{"formula": "Sr3Zn2Al7", "sg": "C2/m, No. 12", "case": "v_Sr (q = 0) center (16-fold site), 36 atoms per supercell, pure elements as reference", "xc": "optB88-vdW", "remark": "doubtful: it includes the strain energy of another functional's geometry", "formation enthalpy [eV]": 1.87}
{"formula": "AuCu7Sn8", "sg": "P2/m, No. 10", "case": "v_Cu (q = 0) center (site 4 of 5), 32 atoms per supercell, pure elements as reference", "xc": "DFT-HSE06", "remark": "doubtful: it includes the strain energy of another functional's geometry", "formation enthalpy [eV]": 0.57}
{"formula": "tungsten diphosphide", "sg": "C2/m, No. 12", "case": "C_i (q = 0) center, supercell of 36 atoms, under tungsten-rich conditions", "xc": "DFT-HSE06", "remark": "doubtful: it includes the strain energy of another functional's geometry", "formation enthalpy [eV]": 3.50}
{"formula": "CdSn2Te3", "sg": "I4/mmm, No. 139", "case": "Te_Sn (q = 0) center, 30 atoms per supercell, pure elements as reference", "xc": "optPBE-vdW", "remark": "doubtful: it includes the strain energy of another functional's geometry", "formation enthalpy [eV]": 1.14}
{"formula": "Ru5Pt3", "sg": "Cmm2, No. 35", "case": "Pt_Ru (q = 0) center (next to 5 Pt and 7 Ru), supercell of 32 atoms, under ruthenium-rich conditions", "xc": "DFT-PBEsol", "formation enthalpy [eV]": -0.23}
{"formula": "NbPt3", "sg": "I4/mmm, No. 139", "case": "v_Pt (q = 0) center (site 1 of 2), supercell of 36 atoms, under platinum-rich conditions", "xc": "DFT-PBEsol", "formation enthalpy [eV]": 1.65}
{"formula": "K3BiAs6Se12", "sg": "P-3, No. 147", "case": "Se_i (q = 0) center, 44 atoms per supercell, pure elements as reference", "xc": "DFT-r2SCAN", "formation enthalpy [eV]": 0.72}
{"formula": "Pd2AsSe", "sg": "P21/c, No. 14", "case": "v_As (q = 0) center, 32 atoms per supercell, pure elements as reference", "xc": "optB88-vdW", "remark": "doubtful: it includes the strain energy of another functional's geometry", "formation enthalpy [eV]": 0.64}
{"formula": "MgSc4RuGa2", "sg": "R-3m", "case": "neutral Sc vacancy (14-fold site), 32-atom cell, from the pure elements", "xc": "DFT-HSE06", "remark": "doubtful: it includes the strain energy of another functional's geometry", "formation enthalpy [eV]": 2.83}
{"formula": "Mg6Ir", "sg": "Cmcm, No. 63", "case": "Ir_Mg (q = 0) center (next to 2 Ir and 7 Mg), supercell of 42 atoms, under iridium-rich conditions", "xc": "DFT-HSE06", "remark": "doubtful: it includes the strain energy of another functional's geometry", "formation enthalpy [eV]": 0.32}
{"formula": "PtPd9Zn2", "sg": "P4/mmm, No. 123", "case": "v_Pt (q = 0) center, 48 atoms per supercell, pure elements as reference", "xc": "PET-OMAD-S (machine-learned potential)", "formation enthalpy [eV]": 1.45}
{"formula": "L12 uranium trialuminide", "case": "H_i (q = 0) center, supercell of 32 atoms, under uranium-rich conditions", "xc": "DFT-r2SCAN", "remark": "doubtful: it includes the strain energy of another functional's geometry", "formation enthalpy [eV]": 0.15}
{"formula": "yttrium oxytelluride", "sg": "I4/mmm, No. 139", "case": "H_i (q = 0) center, 25 atoms per supercell, pure elements as reference", "xc": "r2SCAN+D3(BJ)-ATM", "formation enthalpy [eV]": 1.38}
{"formula": "Al2NP", "sg": "Pmn21, No. 31", "case": "O_i (q = 0) center, 32 atoms per supercell, pure elements as reference", "xc": "SevenNet-l3i5 (machine-learned potential)", "formation enthalpy [eV]": -2.62}
{"formula": "CrPd14Te", "sg": "P4/mmm, No. 123", "case": "v_Pd (q = 0) center (site 2 of 5), 32 atoms per supercell, pure elements as reference", "xc": "DFT-r2SCAN", "formation enthalpy [eV]": 1.20}
{"formula": "Sc3In2Al3N8", "sg": "P3m1, No. 156", "case": "v_In (q = 0) center (site 2 of 2), 48 atoms per supercell, pure elements as reference", "xc": "DFT-PBEsol", "formation enthalpy [eV]": 6.47}
{"formula": "Ba2Zr3O8", "sg": "C2/m", "case": "neutral Ba vacancy, 26-atom cell, from the pure elements", "xc": "MS-B86bl", "remark": "doubtful: it includes the strain energy of another functional's geometry", "formation enthalpy [eV]": 8.90}
{"formula": "In4Ga2P3Sb3", "sg": "P1, No. 1", "case": "v_Ga (q = 0) center (next to 3 P and 1 Sb), 36 atoms per supercell, pure elements as reference", "xc": "DFT-HSE06", "remark": "doubtful: it includes the strain energy of another functional's geometry", "formation enthalpy [eV]": 2.42}
{"formula": "Li2BaCaP2", "sg": "P-3m1, No. 164", "case": "v_P (q = 0) center, 54 atoms per supercell, pure elements as reference", "xc": "DFT-r2SCAN", "formation enthalpy [eV]": 4.27}
{"formula": "CoNi3Ge4", "sg": "Pm, No. 6", "case": "v_Co (q = 0) center, 32 atoms per supercell, pure elements as reference", "xc": "DFT (LDA)", "remark": "doubtful: it includes the strain energy of another functional's geometry", "formation enthalpy [eV]": 1.26}
{"formula": "Ga3Al3P4As2", "sg": "P3m1, No. 156", "case": "As_Al (q = 0) center (site 1 of 3), 48 atoms per supercell, pure elements as reference", "xc": "MACE-MPA-0 (machine-learned potential)", "formation enthalpy [eV]": 1.97}
{"formula": "Mg3CdSn2O6", "sg": "Pm", "case": "neutral O vacancy (site 4 of 6), 24-atom cell, from the pure elements", "xc": "DFT (LDA)", "remark": "doubtful: it includes the strain energy of another functional's geometry", "formation enthalpy [eV]": 5.34}
{"formula": "Ti4BiN2S", "sg": "P-6m2", "case": "neutral Ti-on-Bi antisite, 32-atom cell, from the pure elements", "xc": "MS0", "remark": "doubtful: it includes the strain energy of another functional's geometry", "formation enthalpy [eV]": 0.03}
{"formula": "K2Ag2ZrS4", "sg": "C2", "case": "neutral Zr-on-Ag antisite (site 1 of 2), 36-atom cell, from the pure elements", "xc": "SevenNet-0+D3(BJ) (machine-learned potential)", "formation enthalpy [eV]": -2.21}
{"formula": "Ca2HfPt4Ga3", "sg": "P-4m2", "case": "neutral Pt vacancy (site 1 of 3), 30-atom cell, from the pure elements", "xc": "DFT-PBEsol", "formation enthalpy [eV]": 2.09}
{"formula": "Sb2Se", "sg": "P-3m1, No. 164", "case": "Se_i (q = 0) center, supercell of 36 atoms, under selenium-rich conditions", "xc": "vdW-DF2", "remark": "doubtful: it includes the strain energy of another functional's geometry", "formation enthalpy [eV]": 4.05}
{"formula": "Pd2SnTe3Se3", "sg": "Cm, No. 8", "case": "v_Pd (q = 0) center (site 1 of 2), 27 atoms per supercell, pure elements as reference", "xc": "DFT-PBEsol", "remark": "doubtful: the cell, or its vacuum, may be too small for this result", "formation enthalpy [eV]": 1.56}
{"formula": "iron tetrachloride", "sg": "Cmmm, No. 65", "case": "v_Fe (q = 0) center, supercell of 40 atoms, under iron-rich conditions", "xc": "SCAN+rVV10", "remark": "doubtful: it includes the strain energy of another functional's geometry", "formation enthalpy [eV]": 4.01}
{"formula": "TaFePt2", "sg": "I4/mmm", "case": "neutral Ta-on-Pt antisite, 36-atom cell, from the pure elements", "xc": "r2SCAN+rVV10", "formation enthalpy [eV]": 2.06}
{"formula": "Ag2Cu3Al2", "sg": "R3m, No. 160", "case": "Ag_Al (q = 0) center (next to 6 Al and 6 Cu), 28 atoms per supercell, pure elements as reference", "xc": "r2SCAN+D3(BJ)", "formation enthalpy [eV]": 0.39}
{"formula": "CaZnGe", "sg": "P63/mmc", "case": "neutral Zn-on-Ge antisite, 24-atom cell, from the pure elements", "xc": "r2SCAN+SOC", "formation enthalpy [eV]": 1.42}
{"formula": "MnAl2", "sg": "Fddd, No. 70", "case": "v_Al (q = 0) center, supercell of 24 atoms, under aluminum-rich conditions", "xc": "PET-OMat-S (machine-learned potential)", "formation enthalpy [eV]": 1.97}